Computed values

Formula	Space group	System	Theory	Remark	Result
Cd₄Cu₂OS₅	C2/m	at 10 gigapascals	PBEsol+DMFT	-	largest screened d-shell local moment in the paramagnetic phase 0.022 μB; largest equal-time local magnetic moment of any d shell 0.541 μB; quasi-particle mass in units of the bare band mass 1.019
FeCo2Ir2ZnGa2	P4mm	-	PBEsol+DMFT	-	largest screened d-shell local moment in the paramagnetic phase 2.693 μB; largest equal-time local magnetic moment of any d shell 2.877 μB
Fe₄MnPt₃	Pm	-	PBEsol+DMFT	-	largest screened d-shell local moment in the paramagnetic phase 2.436 μB; largest equal-time local magnetic moment of any d shell 3.001 μB
C₂NiO₆Pb	R-3m	at 7.5 gigapascals	PBEsol+DMFT	-	largest screened d-shell local moment in the paramagnetic phase 1.845 μB; largest equal-time local magnetic moment of any d shell 1.886 μB
AgKMnTe₂	I-4m2	-	PBEsol+DMFT	-	largest screened d-shell local moment in the paramagnetic phase 4.754 μB; largest equal-time local magnetic moment of any d shell 4.781 μB
Cr₃O₅Sr₂	Cmmm	-	PBEsol+DMFT	-	largest screened d-shell local moment in the paramagnetic phase 3.833 μB; largest equal-time local magnetic moment of any d shell 3.902 μB
rhombohedral La₂MnNiO₆	-	-	PBEsol+DMFT	-	largest screened d-shell local moment in the paramagnetic phase 2.963 μB; largest equal-time local magnetic moment of any d shell 3.149 μB
Fe₆PdPt	Fm-3m	+1.5% [001] uniaxial strain, lateral dimensions fixed	PBEsol+DMFT	-	largest screened d-shell local moment in the paramagnetic phase 2.131 μB; largest equal-time local magnetic moment of any d shell 2.562 μB
Ca₃O₆Rh	Fm-3m	-	PBEsol+DMFT	-	largest screened d-shell local moment in the paramagnetic phase 1.719 μB; largest equal-time local magnetic moment of any d shell 2.196 μB
AsMnPd₅	P4/mmm	(001) biaxial strain, ε_∥ = -3%, ε_⊥ = 0	PBEsol+DMFT	not the ground state	largest screened d-shell local moment in the paramagnetic phase 4.104 μB; largest equal-time local magnetic moment of any d shell 4.181 μB
NaLiV2S4	P-3m1	-	PBEsol+DMFT	-	largest screened d-shell local moment in the paramagnetic phase 0.030 μB; largest equal-time local magnetic moment of any d shell 1.821 μB
Ba₂Rh₂Zn	Immm	-	PBEsol+DMFT	-	largest screened d-shell local moment in the paramagnetic phase 0.017 μB; largest equal-time local magnetic moment of any d shell 0.950 μB; quasi-particle mass in units of the bare band mass 1.055
LaCuO3	R-3c	+1% biaxial strain in the (0001) plane	PBEsol+DMFT	-	largest screened d-shell local moment in the paramagnetic phase 0.113 μB; largest equal-time local magnetic moment of any d shell 0.939 μB; quasi-particle mass in units of the bare band mass 1.326
Ni2MnFe	P4/mmm	-	PBEsol+DMFT	-	largest screened d-shell local moment in the paramagnetic phase 2.756 μB; largest equal-time local magnetic moment of any d shell 3.156 μB
Al₃CrNi₂	P4/mmm	-2% equibiaxial strain in (001)	PBEsol+DMFT	not the ground state	largest screened d-shell local moment in the paramagnetic phase 2.344 μB; largest equal-time local magnetic moment of any d shell 2.931 μB
As₂NiSrTi	I-4m2	-	PBEsol+DMFT	-	largest screened d-shell local moment in the paramagnetic phase 0.074 μB; largest equal-time local magnetic moment of any d shell 1.615 μB; quasi-particle mass in units of the bare band mass 1.321